Calculated properties

When Al7P2N3Sb2 (R3m) is calculated with PET-MAD-S 1.6 (machine-learned potential), the volume is 17.1 Å³ per atom. We ran PBEsol+SOC on TaNiCo2Cu2 (Imm2) and found that its net magnetic moment is 0.24 μB per atom. When Ga4TeSeS2 (Cm) is calculated with SCAN (remark: doubtful: it includes the strain energy of another functional's geometry), the formation energy is -0.58 eV per atom. When Cd2MgSTe2 (Imm2) is calculated with PBEsol, the formation energy is -0.64 eV per atom. When BaCaGe2O6 (Fm-3m) (cell parameters taken from BaSrGe2O6) is calculated with MACE-MPA-0 (machine-learned potential), the lowest optical phonon at the zone centre (negative if imaginary) is -140.4 cm⁻¹. We ran r2SCAN on Mg2Pt6C (Fm-3m) (on the lattice of Mg2Rh6C) and found that its density of states within about 0.2 eV of the Fermi level is 0.121 states/eV per atom. We ran PBEsol on MgCdZnO3 (P-3m1) (uniaxially strained by -1% along [0001]) (remark: doubtful) and found that its static dielectric constant is 18.7. When CoNi2Ga (P4/mmm) (uniaxially strained by -2% along [001]) is calculated with r2SCAN, the volume is 11.3 Å³ per atom. When V4Pt (C2/m) is calculated with MACE-MPA-0 (machine-learned potential), the volume is 13.8 Å³ per atom. We ran HSE06 on CsRb4I5 (Immm) and found that its lattice constant a is 5.312 Å, its lattice constant b is 7.537 Å, its lattice constant c is 26.61 Å, its density is 3.459 g/cm³, its mean distance to the nearest neighbour is 3.725 Å and its mean distance from I to its 6 nearest neighbours is 3.763 Å. When B1 InP (uniaxially strained by -1.5% along [111]) is calculated with GFN1-xTB (tight binding), the energy relative to the unstrained cell is 1.061 meV/atom and the uniaxial stress, positive in tension is -1.140 GPa. We ran PBEsol on Ti3CuZn2 (P4/mmm) (remark: doubtful) and found that its net magnetic moment is 0.06 μB per atom. When GeIBr2 (C2/m) is calculated with r²SCAN+D3(BJ), the hole mass (harmonic mean over directions) is 2.176 m_e. We ran PBEsol on AlB5N6 (P3m1) (+1.5% biaxial strain in the (0001) plane) and found that its lowest optical phonon at the zone centre (negative if imaginary) is 155.6 cm⁻¹, its mean lattice thermal conductivity at 300 K is 174.0 W/(m K), its lattice thermal conductivity across the c axis at 300 K is 223.5 W/(m K) and its mean lattice thermal conductivity at 300 K with a single isotope of each element is 210.4 W/(m K). When SrGaH5 (F-43m) (cell parameters taken from BaGaH5) is calculated with PBEsol (remark: doubtful: two programs disagree under PBEsol), the lowest optical phonon at the zone centre (negative if imaginary) is 22.48 cm⁻¹. We ran r²SCAN+rVV10 on Cd2Zn3Se5 (I-4m2) and found that its calculated smallest direct gap is 1.386 eV.